Computed values

Calculations on half-Heusler ScPdSb (biaxially strained by +0.5% in the (001) plane) with PBEsol on HSE06 bands with spin–orbit coupling yield a directionally averaged electron mobility at 300 K of 98.61 cm2/V·s, a 300 K electron mobility averaged within the strain plane of 115.2 cm2/V·s, an electron mobility perpendicular to the strained plane at 300 K of 65.45 cm2/V·s, a hole mobility μ$_h$ at 300 K (averaged over directions) of 623.7 cm2/V·s, an average μ$_h$ in the strain plane at 300 K of 631.2 cm2/V·s and a mobility of holes along the normal to the strained plane at T = 300 K of 608.7 cm2/V·s.
With DFT (r2SCAN), we obtain for strontium calcium cadmium selenide (SrCa$_4$CdSe$_6$) (No. 12) (biaxially strained by -2.4% in the (010) plane) a static dielectric constant κ of 15.3.